DFT results

Formula, Space group, Functional, Remark, Result
MoCaN3, "C2/m, monoclinic", r2SCAN, -, negative of the reaction energy with solid Cu 0.00 eV per Cu atom; first-step mass gain due to Cu uptake 0.0 %
Hf2Ti2N3, C2/m, r2SCAN, -, negative of the reaction energy with solid Cu 0.09 eV per Cu atom; first-step mass gain due to Cu uptake 30.0 %
ZrScN2, "R-3m, rhombohedral", r2SCAN, -, negative of the reaction energy with solid Cu 0.00 eV per Cu atom; first-step mass gain due to Cu uptake 0.0 %
Ni2Nb2Si3, "Cmcm, orthorhombic", r2SCAN, the crystal is unstable, negative of the reaction energy with solid Cu 0.31 eV per Cu atom